First-principles data

formula, space group, case, functional, remark, "E_seg per Nb atom (bulk → relaxed cleavage surface, negative values weaken cohesion) [eV]", relative change in relaxed cleavage energy compared with the pristine crystal [%], relaxed work of separation W_sep (both surfaces combined) [J/m2]
MoSi2 (molybdenum disilicide), I4/mmm, "cleavage along a (001) plane doped with Nb at Mo sites, C11b structure, Nb sheet of 2.44 nm⁻² or 1 per 4 primitive surface cells, uncharged cell, fracture plane between atomic layers spaced 1.33 Å, Si outermost on each face", r²SCAN+rVV10 on r²SCAN geometries, not checked against measurements, -0.43, -3.1, 5.31